First-principles data

Pt5PdGe2Si (Amm2); DFT (LDA); density of states within about 0.2 eV of the Fermi level: 0.231 states/eV per atom
BaRuN2 (R3m); r²SCAN+rVV10; density of states within about 0.2 eV of the Fermi level: 0.482 states/eV per atom; mean Fermi velocity: 2.981 10⁵ m/s
Bi2Ni3Sn2 (Cm), +3% uniaxial strain along [100]; DFT-PBEsol; density of states within about 0.2 eV of the Fermi level: 0.462 states/eV per atom; energy relative to the unstrained cell: 5.988 meV/atom; uniaxial stress, positive in tension: 3.330 GPa
TiWN (Cm), -0.75% biaxial strain in the (001) plane; LAK; density of states within about 0.2 eV of the Fermi level: 0.316 states/eV per atom
MgSi2 (R-3m), +1.6% uniaxial strain along [0001]; DFT-PBE; density of states within about 0.2 eV of the Fermi level: 0.271 states/eV per atom; mean Fermi velocity: 7.812 10⁵ m/s
AgAuSn2 (P-3m1); DFT (LDA); density of states within about 0.2 eV of the Fermi level: 0.347 states/eV per atom; mean Fermi velocity: 10.86 10⁵ m/s
BiGa2P (R3m), -2% uniaxial strain along [0001]; DFT-PBE; density of states within about 0.2 eV of the Fermi level: 0.151 states/eV per atom; mean Fermi velocity: 4.114 10⁵ m/s; energy relative to the unstrained cell: 2.898 meV/atom; uniaxial stress, positive in tension: -1.690 GPa
LiZr (P4/nmm); DFT-PBEsol (remark: doubtful: it relaxed to a cell whose proportions differ from the given one's by over 8%); density of states within about 0.2 eV of the Fermi level: 0.853 states/eV per atom; mean Fermi velocity: 2.414 10⁵ m/s
ordered PbGe0.25Sn0.75 (P2); DFT (r2SCAN); density of states within about 0.2 eV of the Fermi level: 0.165 states/eV per atom
HfN3TiZr (Imm2), -0.8% uniaxial strain along [100]; DFT (r2SCAN); density of states within about 0.2 eV of the Fermi level: 0.387 states/eV per atom; energy relative to the unstrained cell: 0.876 meV/atom; uniaxial stress, positive in tension: -3.185 GPa
Al6Ni (R-3m), -3.6% biaxial strain in the (0001) plane; rev-vdW-DF2; density of states within about 0.2 eV of the Fermi level: 0.378 states/eV per atom
ClCuMgP (R3m), on the lattice of MgMnPCl; PBE+D3(BJ); density of states within about 0.2 eV of the Fermi level: 0.346 states/eV per atom; mean Fermi velocity: 4.888 10⁵ m/s
ReMoSTe3 (P3m1); DFT (LDA); density of states within about 0.2 eV of the Fermi level: 0.685 states/eV per atom
SrBaRu2O6 (Fm-3m), -1.5% biaxial strain in the (001) plane; DFT-PBE; density of states within about 0.2 eV of the Fermi level: 0.526 states/eV per atom; spin polarisation near the Fermi level: 3.88 %; energy relative to the unstrained cell: 6.780 meV/atom; mean in-plane stress, positive in tension: -5.134 GPa
Bi2CoLi6 (P-62m); DFT (LDA) (remark: doubtful); density of states within about 0.2 eV of the Fermi level: 0.648 states/eV per atom
half-Heusler MgNiBi (F-43m); DFT-PBE; density of states within about 0.2 eV of the Fermi level: 0.493 states/eV per atom; mean Fermi velocity: 6.527 10⁵ m/s
TaNbCN (Pmm2); DFT-PBE; density of states within about 0.2 eV of the Fermi level: 0.554 states/eV per atom; mean Fermi velocity: 3.639 10⁵ m/s
Fe2Mn (P-3m1); DFT (LDA); density of states within about 0.2 eV of the Fermi level: 1.580 states/eV per atom; mean Fermi velocity: 3.060 10⁵ m/s; shear modulus (Hill average): 178.4 GPa; Young's modulus (Hill average): 455.6 GPa; elastic constant C11: 622.1 GPa; elastic constant C12: 224.4 GPa
Pb7Sn (P3m1); DFT-PBEsol; density of states within about 0.2 eV of the Fermi level: 0.288 states/eV per atom; shear modulus (Hill average): 8.80 GPa; Young's modulus (Hill average): 24.13 GPa; elastic constant C11: 43.73 GPa; elastic constant C12: 25.39 GPa; elastic constant C13: 23.02 GPa
rock-salt SiC (Fm-3m); PW91; density of states within about 0.2 eV of the Fermi level: 0.151 states/eV per atom; mean Fermi velocity: 5.019 10⁵ m/s; energy relative to the zinc blende structure: 765.4 meV/atom
cubic H3Y, -1.2% biaxial strain in the (001) plane; DFT-PBEsol; density of states within about 0.2 eV of the Fermi level: 0.081 states/eV per atom; energy relative to the unstrained cell: 0.011 meV/atom; mean in-plane stress, positive in tension: -0.204 GPa
Ag (Fm-3m); DFT (LDA) (remark: doubtful); density of states within about 0.2 eV of the Fermi level: 0.264 states/eV per atom
Mo3W4 (Fmm2); vdW-DF; density of states within about 0.2 eV of the Fermi level: 0.519 states/eV per atom
Ag2AuSn3 (Fmm2), -1% uniaxial strain along [100]; DFT-PBEsol; density of states within about 0.2 eV of the Fermi level: 0.345 states/eV per atom; energy relative to the unstrained cell: 0.668 meV/atom; uniaxial stress, positive in tension: -0.946 GPa